F in-diffusion at Si-terminated tetragonal MoSi2(112), weakest-bound F_ads of 8 per cell (9.7 atoms nm⁻²), starting in the first 2.15 Å below the surface and ending 2.15–4.3 Å below it, both at minimum-energy sites, coadsorbates staying on the surface by rev-vdW-DF2 + harmonic transition-state theory (remark: not checked against measurements; a whole plane shifted sideways, so it may depend on the slab's size; a lower route may have been missed) => decimal logarithm of the rate constant k in reciprocal seconds at 200 °C -0.3, decimal logarithm of the rate constant k in reciprocal seconds at 300 °C 2.0, decimal logarithm of the rate constant k in reciprocal seconds at 400 °C 3.6
oxygen outdiffusion at the palladium (111) surface, least tightly bound of 3 adsorbed O per cell (5.0 per nm²), returning to its most stable surface site from its most stable site up to 2.15 Å below, with the others kept on the surface by BEEF-vdW + harmonic transition-state theory on rescaled rev-vdW-DF2 geometries and vibrations (remark: not checked against measurements) => decimal logarithm of the rate constant k in reciprocal seconds at 200 °C 11.9, decimal logarithm of the rate constant k in reciprocal seconds at 300 °C 12.1, decimal logarithm of the rate constant k in reciprocal seconds at 400 °C 12.2
inward diffusion of N at the ferromagnetic Co(0001) surface, the most weakly bound atom of an adsorbed layer of 10.5 N atoms/nm² (5 per cell), with the others left on the surface, from its most stable site up to 2.15 Å deep to that 2.15 to 4.3 Å deep by r²SCAN+rVV10 + harmonic transition-state theory on rescaled rev-vdW-DF2 geometries and vibrations (remark: not checked against measurements; metastable, as a structure with another adatom moved lies lower) => decimal logarithm of the rate constant k in reciprocal seconds at 200 °C -4.4, decimal logarithm of the rate constant k in reciprocal seconds at 300 °C -1.4, decimal logarithm of the rate constant k in reciprocal seconds at 400 °C 0.8
HfAl2O5 in non-crystalline form, reaction Hf-O + H2 → Hf-H + H-O of one molecule with one Hf-O bond, one 2.07 Å Hf–O bond selected for low product energy, attacked Hf with 7 O neighbours, leaving O with 2 Al and 1 Hf neighbours at 103° and 104° to the bond by transition-state theory on r²SCAN+rVV10 (remark: not checked against measurements; a learned potential made the glass; the search is unsure in glasses with a metal; rough, as the saddle's unstable mode wasn't resolved; the attacked bond doesn't fully break; a higher saddle may lie on the way; no tunnelling or back reaction) => lg k at 400 °C (rate constant k in s⁻¹, reactant molecule already beside the bond) 4.0, log10 of the reaction rate per bond in s⁻¹ at 400 °C, in equilibrium with the gas at 1 bar -6.6, lg k at 900 °C (rate constant k in s⁻¹, reactant molecule already beside the bond) 7.3, log10 of the reaction rate per bond in s⁻¹ at 900 °C, in equilibrium with the gas at 1 bar -1.2
outward migration of oxygen at the Ir(211) stepped surface, least tightly bound of 4 adsorbed O per cell (5.5 per nm²), returning to its most stable surface site from its most stable site up to 2.15 Å below, with the others kept on the surface by r²SCAN+rVV10 + harmonic transition-state theory on rescaled rev-vdW-DF2 geometries and vibrations (remark: not checked against measurements; the highest saddle may be that of a move along the surface; rough, as the saddle is mainly a motion of other atoms; the saddle leads to a state with a displaced host atom) => decimal logarithm of the rate constant k in reciprocal seconds at 200 °C 12.8, decimal logarithm of the rate constant k in reciprocal seconds at 300 °C 12.9, decimal logarithm of the rate constant k in reciprocal seconds at 400 °C 12.9
B migration (inward) at NiAl(100) (Al termination), 1.5 B atoms/nm², from the lowest-energy site within 2.15 Å below the surface to the lowest-energy site at a depth of 2.15–4.3 Å by rev-vdW-DF2 + harmonic transition-state theory (remark: not checked against measurements; a host atom moved far off its site; metastable, as a structure with a displaced host atom lies lower; run without spin, though it may be magnetic; a lower route may have been missed) => decimal logarithm of the rate constant k in reciprocal seconds at 200 °C 3.5, decimal logarithm of the rate constant k in reciprocal seconds at 300 °C 5.1, decimal logarithm of the rate constant k in reciprocal seconds at 400 °C 6.2
outward diffusion of N at the stepped Rh(211) surface, the most weakly bound atom of an adsorbed layer of 9.9 N atoms/nm² (7 per cell), with the others left on the surface, from its most stable site 2.15 to 4.3 Å deep to that up to 2.15 Å deep by BEEF-vdW + harmonic transition-state theory on rescaled rev-vdW-DF2 geometries and vibrations (remark: not checked against measurements; metastable, as a structure with another adatom moved lies lower; a whole plane shifted sideways, so it may depend on the slab's size) => decimal logarithm of the rate constant k in reciprocal seconds at 200 °C 4.1, decimal logarithm of the rate constant k in reciprocal seconds at 300 °C 5.7, decimal logarithm of the rate constant k in reciprocal seconds at 400 °C 6.8
F migration (outward) at NiSi2(111) (Si termination), least tightly bound of 3 adsorbed F per cell (5.9 per nm²), returning to its most stable surface site from its most stable site up to 2.58 Å below, with the others kept on the surface by RPBE + harmonic transition-state theory on rescaled rev-vdW-DF2 geometries and vibrations (remark: not checked against measurements; a whole plane shifted sideways, so it may depend on the slab's size; the saddle leads to a state with another adatom moved) => decimal logarithm of the rate constant k in reciprocal seconds at 200 °C 3.3, decimal logarithm of the rate constant k in reciprocal seconds at 300 °C 4.9, decimal logarithm of the rate constant k in reciprocal seconds at 400 °C 6.0